DFT results

LDA predicts that a (010)-oriented surface of monoclinic hafnium zirconium titanium nitride (Hf₂ZrTiN₄) in C2/m (7.9 Å film) has a work function Φ of 3.07 eV.
DD-RSH-CAM gives an O_F center in orthorhombic K₅H₄F in Immm (1 in 5) (remark: doubtful) a calculated largest E_g near the Fermi energy of 5.558 eV.
PET-MAD-S 1.6 (machine-learned potential) gives a (110)-oriented surface of B19 TiPt in Pmma (5.9 Å film) a γ_surf of 2.08 J/m^2.
SG4 gives tetragonal Rh-Pd-Cu compound RhPd₂Cu₉ in P4/mmm a near-Fermi-level density of states (DOS, window half-width ≈ 0.4 eV) of 0.609 states/eV per atom.
vdW-DF3-opt1 predicts that a (001)-oriented surface of michenerite (PdBiTe) (13.3 Å film) has a near-Fermi-level density of states (DOS, window half-width ≈ 0.2 eV) of 0.496 states/eV per atom.
PBEsol gives a neutral V_Ga center (site 2 of 3) in orthorhombic Ca-Ga compound Ca₅Ga₃ in Fmmm (32-atom cell, Ga-rich) a defect formation enthalpy ΔH_f of 1.21 eV.
r²SCAN gives a sheet of rhombohedral Ge₆SnSe₈ in R-3 (2 layers) an ionization potential (IP) of 5.55 eV.
r²SCAN predicts that a (100)-oriented surface of tetragonal radium chromium sulfide (RaCrS₂) in P4/nmm (9.2 Å film) has a near-Fermi-level density of states (DOS, window half-width ≈ 0.2 eV) of 0.312 states/eV per atom, a spin polarization near E_F of 100 % and a max. atomic spin moment m_s of 3.593 μB.
r²SCAN predicts that a (110)-oriented surface of monoclinic Y₆AsN₂S₂ in C2/m (5.3 Å film) has a mean nearest-neighbor separation of 2.369 Å, a film thickness measured between the outermost atomic centers of 4.084 Å and a minimum interatomic distance of 2.200 Å.
PET-OMat-S (machine-learned potential) predicts that a Ga_Al center in hexagonal cesium tetrafluoroaluminate (1 in 6) has an energy of substitution of 3.74 eV.
HISS predicts that a (100)-oriented surface of monoclinic rubidium silver oxide (RbAgO₂) in C2/c (16.3 Å film) has an E_vac − E_CBM of 4.04 eV.
HSE06 gives a (110)-oriented surface of tetragonal Hf₃Zr₂CN₄ in I4/mmm (9.1 Å film) a near-Fermi-level density of states (DOS, window half-width ≈ 0.2 eV) of 0.254 states/eV per atom.
rMS-RPBEl predicts that a (110) film of Hf-Pt-Ni-In compound HfPtNiIn (about 9 Å thick, with Sn for the outermost In) has a work function Φ of 4.12 eV.
r²SCAN predicts that a (001) film of Mg-Sc-Zr compound Mg₂Sc₂Zr (about 11 Å thick (on the ordered crystal's own axes), with Ag for the outermost Mg) has a work function Φ of 3.85 eV.
HSE06 predicts that tetragonal MgAg₂SiTe₄ in I-42m has a formation enthalpy of -0.38 eV/atom.
PBEsol gives a neutral V_Te center (site 5 of 8) in monoclinic magnesium cadmium mercury telluride (MgCd₅Hg₂Te₈) in Pm (32-atom cell, from the pure elements) a defect formation enthalpy ΔH_f of 0.58 eV.
HSE06 gives rhombohedral scandium cadmium indium oxide (ScCd₃InO₆) in R3m a calculated largest E_g near the Fermi energy of 1.766 eV and a calculated ε(lowest unoccupied) − ε(highest occupied) of 1.766 eV.
r2SCAN+D3(BJ)-ATM+SOC gives a (101)-oriented surface of tetragonal strontium tin phosphide (Sr₄SnP) in P4/mmm (17.4 Å film) a work function Φ of 1.99 eV.
PBEsol predicts that a (001)-oriented surface of tetragonal barium copper oxide (Ba₂CuO₄) in I4/mmm (19.1 Å film) has a calculated bandgap energy of 0.00 eV.
r²SCAN predicts that a neutral In_Ni center in cubic Li-Zr-Ni-In compound LiZrNiIn in F-43m (32-atom cell, from the pure elements) has a defect formation enthalpy ΔH_f of 2.67 eV.
MACE-MPA-0 (machine-learned potential) gives Cr4Ru8BeSn3 in Pm-3m (remark: not the ground state) a compression modulus of 189 GPa.
HSE06 predicts that a (11-20)-oriented surface of hexagonal YScCS in P6₃mc (3.5 Å film) has a mean nearest-neighbor separation of 2.236 Å, a film thickness measured between the outermost atomic centers of 2.212 Å and a minimum interatomic distance of 2.071 Å.
HSE06 predicts that a neutral Pt_Ge center in tetragonal calcium platinum germanide (CaPt₄Ge₂) in P4₂/mnm (28-atom cell) has a near-Fermi-level density of states (DOS, window half-width ≈ 0.4 eV) of 0.326 states/eV per atom.
HSE06 gives a (11-20)-oriented surface of hexagonal Mg-Ir-Pd-In compound Mg₄IrPdIn₂ in P-6m2 (9.2 Å film) a calculated bandgap energy of 0.00 eV.